First-principles data

Q: What does PBEsol ΔSCF on r2SCAN+rVV10 geometries give for a C atom (in a molecule with no bond to the surface; bonded to 3 H and N; one of 4 alike) of intact adsorbed Hf(NEtMe)4 on OH-terminated α-cristobalite SiO2(101) bearing 4.9 single Si–OH groups per square nanometer (coverage 0.61 per nm²) (remark: its lab check passed, but had no case like this; at best metastable, as a reacted form is lower)?
A: The C 1s BE (vs. E_vac of the adsorbate-free surface, one-point calibration to experiment) is 290.77 eV.

Q: What does r2SCAN ΔSCF on r2SCAN+rVV10 geometries give for a C atom (in CH3; bonded to 3 H, and to 3 Mo of the surface) of reacted GaMe3 (split into C2H6Ga (on O) and CH3 (on Mo)) on Mo(110), with half a layer of O in threefold hollows (2×1) (coverage 0.89 per nm²) (remark: its lab check passed, but had no case like this; other products may be lower)?
A: The C 1s binding energy (referenced to the Fermi level, calibrated to one measured line) is 283.76 eV.

Task: estimate the r2SCAN ΔSCF on r2SCAN+rVV10 geometries result for a C atom (bonded to 2 H, O and C; one of 5 alike) of gaseous pentaethoxotantalum (Ta(OEt)5) (isolated molecule) (remark: its lab check passed, but lacked some of these elements).
Answer: C 1s CEBE (vs. vacuum, calibrated to one measured line) 291.67 eV, shift in C 1s core ionisation energy relative to carbon attached to 4 H in CH4 gas 0.83 eV, initial-state contribution to the carbon 1s chemical shift from carbon with 4 bonded hydrogen neighbours in CH4 vapour 1.79 eV and final-state component ΔE_final of the C 1s shift from C bonded to 4 H in CH4 gas -0.96 eV

Q: What does RPBE ΔSCF on r2SCAN+rVV10 geometries give for a C atom (bonded to 3 H and N; one of 6 alike) of gaseous tris(dimethylamino)silane (SiH(NMe2)3) (isolated molecule)?
A: The C 1s CEBE (vs. vacuum, calibrated to one measured line) is 291.03 eV and the shift in C 1s core ionisation energy relative to carbon attached to 4 H in CH4 gas is 0.19 eV.